Calculated properties

[PET-OMAD-S+D3(BJ) (machine-learned potential)] IrSbTe (Pca21): formation energy per atom = -0.42 eV/atom
[DFT-r2SCAN] ordered Sn0.125Ge0.125Si0.75 (Cm): polycrystalline transverse sound velocity = 4.174 km s⁻¹, Debye temperature ΘD from the average sound velocity = 490.7 K
[DFT-PBE] calcium oxide, (001) surface slab, thickness ≈ 14 Å: electron affinity (EA) = 0.65 eV
[DFT-r2SCAN] Hf8C5 (R-3m): electronic density of states near the Fermi level (within about 0.4 eV) = 0.361 states/eV per atom